## Sc3Ni2 [No. 164]
DFT-r2SCAN results
volume-normalised absorption cross-section of a small spherical particle in water over 400–700 nm: 18 μm²/μm³
volume-normalised absorption cross-section of a small spherical particle in water over 700–1350 nm: 7.3 μm²/μm³

## CaAg3Zn [No. 107]
DFT-r2SCAN results
volume-normalised absorption cross-section of a small spherical particle in water over 400–700 nm: 32 μm²/μm³
volume-normalised absorption cross-section of a small spherical particle in water over 700–1350 nm: 2.9 μm²/μm³

## Zr4PtCu [No. 123]
DFT-r2SCAN results
volume-normalised absorption cross-section of a small spherical particle in water over 400–700 nm: 13 μm²/μm³
volume-normalised absorption cross-section of a small spherical particle in water over 700–1350 nm: 4.5 μm²/μm³

## MoNi2Si3 [No. 26]
DFT-r2SCAN results
volume-normalised absorption cross-section of a small spherical particle in water over 400–700 nm: 10 μm²/μm³
volume-normalised absorption cross-section of a small spherical particle in water over 700–1350 nm: 5.1 μm²/μm³

## NiCu6Zn12 [No. 148]
DFT-r2SCAN results
volume-normalised absorption cross-section of a small spherical particle in water over 400–700 nm: 12 μm²/μm³
volume-normalised absorption cross-section of a small spherical particle in water over 700–1350 nm: 3.9 μm²/μm³

## Sc2HfCo2 [No. 15]
DFT-r2SCAN results
volume-normalised absorption cross-section of a small spherical particle in water over 400–700 nm: 14 μm²/μm³
volume-normalised absorption cross-section of a small spherical particle in water over 700–1350 nm: 4.3 μm²/μm³

## C14 Laves phase ThMn2
DFT-r2SCAN results
volume-normalised absorption cross-section of a small spherical particle in water over 400–700 nm: 14 μm²/μm³
volume-normalised absorption cross-section of a small spherical particle in water over 700–1350 nm: 3.5 μm²/μm³

## Y2PdCuGa4 [No. 38]
DFT-r2SCAN results
volume-normalised absorption cross-section of a small spherical particle in water over 400–700 nm: 15 μm²/μm³
volume-normalised absorption cross-section of a small spherical particle in water over 700–1350 nm: 4.5 μm²/μm³

## La2Co3Si [R-3m]
DFT-r2SCAN results
volume-normalised absorption cross-section of a small spherical particle in water over 400–700 nm: 12 μm²/μm³
volume-normalised absorption cross-section of a small spherical particle in water over 700–1350 nm: 4.3 μm²/μm³

## Ca4Y3S8 [No. 12]
DFT-r2SCAN results
volume-normalised absorption cross-section of a small spherical particle in water over 400–700 nm: 1.1 μm²/μm³
volume-normalised absorption cross-section of a small spherical particle in water over 700–1350 nm: 9.8 μm²/μm³

## Sr2CuIn8 [P4/mmm]
DFT-r2SCAN results
volume-normalised absorption cross-section of a small spherical particle in water over 400–700 nm: 12 μm²/μm³
volume-normalised absorption cross-section of a small spherical particle in water over 700–1350 nm: 2.4 μm²/μm³

## LiIr [No. 187]
DFT-r2SCAN results
volume-normalised absorption cross-section of a small spherical particle in water over 400–700 nm: 8.1 μm²/μm³
volume-normalised absorption cross-section of a small spherical particle in water over 700–1350 nm: 3.9 μm²/μm³

## Zr3NiAu2Zn3 [No. 189]
DFT-r2SCAN results
volume-normalised absorption cross-section of a small spherical particle in water over 400–700 nm: 15 μm²/μm³
volume-normalised absorption cross-section of a small spherical particle in water over 700–1350 nm: 4.5 μm²/μm³

## La3Cu2Si4 [C2/m]
DFT-r2SCAN results
volume-normalised absorption cross-section of a small spherical particle in water over 400–700 nm: 15 μm²/μm³
volume-normalised absorption cross-section of a small spherical particle in water over 700–1350 nm: 5.4 μm²/μm³

## MgFeRhIr [No. 216]
DFT-r2SCAN results
volume-normalised absorption cross-section of a small spherical particle in water over 400–700 nm: 11 μm²/μm³
volume-normalised absorption cross-section of a small spherical particle in water over 700–1350 nm: 3.7 μm²/μm³

## Cu4AuBi [F-43m]
DFT-r2SCAN results
volume-normalised absorption cross-section of a small spherical particle in water over 400–700 nm: 17 μm²/μm³
volume-normalised absorption cross-section of a small spherical particle in water over 700–1350 nm: 2.7 μm²/μm³

## Mg5Pt4In [No. 123]
DFT-r2SCAN results
volume-normalised absorption cross-section of a small spherical particle in water over 400–700 nm: 16 μm²/μm³
volume-normalised absorption cross-section of a small spherical particle in water over 700–1350 nm: 3.2 μm²/μm³

## Sr2Ag3 [No. 71]
DFT-r2SCAN results
volume-normalised absorption cross-section of a small spherical particle in water over 400–700 nm: 40 μm²/μm³
volume-normalised absorption cross-section of a small spherical particle in water over 700–1350 nm: 6.4 μm²/μm³

## Sc2NiRh [P4/mmm]
DFT-r2SCAN results
volume-normalised absorption cross-section of a small spherical particle in water over 400–700 nm: 21 μm²/μm³
volume-normalised absorption cross-section of a small spherical particle in water over 700–1350 nm: 7.3 μm²/μm³

## SrPd2SnBi [No. 129]
DFT-r2SCAN results
volume-normalised absorption cross-section of a small spherical particle in water over 400–700 nm: 32 μm²/μm³
volume-normalised absorption cross-section of a small spherical particle in water over 700–1350 nm: 5.8 μm²/μm³

## VFe4 [No. 87]
DFT-r2SCAN results
volume-normalised absorption cross-section of a small spherical particle in water over 400–700 nm: 10 μm²/μm³
volume-normalised absorption cross-section of a small spherical particle in water over 700–1350 nm: 5.1 μm²/μm³

## Ta5AlSi2 [No. 140]
DFT-r2SCAN results
volume-normalised absorption cross-section of a small spherical particle in water over 400–700 nm: 13 μm²/μm³
volume-normalised absorption cross-section of a small spherical particle in water over 700–1350 nm: 4.7 μm²/μm³

## C15 SrRh2
DFT-r2SCAN results
volume-normalised absorption cross-section of a small spherical particle in water over 400–700 nm: 21 μm²/μm³
volume-normalised absorption cross-section of a small spherical particle in water over 700–1350 nm: 3.4 μm²/μm³

## LaPdSn2 [No. 63]
DFT-r2SCAN results
volume-normalised absorption cross-section of a small spherical particle in water over 400–700 nm: 17 μm²/μm³
volume-normalised absorption cross-section of a small spherical particle in water over 700–1350 nm: 6.6 μm²/μm³